formula  symmetry  case  method  remark  Fermi contact hyperfine parameter a of ¹¹⁵In [MHz]  axial component of the ¹¹⁵In hyperfine tensor, (A∥ − a_iso)/2 [MHz]
bixbyite indium sesquioxide  -  Zn_{In}-V_{In} associate, charge -1, spin 1/2, on the In site with 6 O at a mean 2.18 Å and the In site with 6 O at a mean 2.19 Å, about C1 symmetry, nucleus: In with 6 O at 2.11 to 2.47 Å, 2.47 Å from the atom with the most spin  PBEsol on HSE06 geometries  the isotropic part lacks core polarization  -38.0  0.53
InGaZnO4 (indium gallium zinc oxide)  No. 10  Re_{Ga} defect, Ga and Zn ordered in rows, charge +3, spin 1/2, about Cs symmetry, nucleus: In with 6 O at 2.14 to 2.38 Å, 3.74 Å from the atom with the most spin  DFT-HSE06  the isotropic part lacks core polarization  19.9  4.00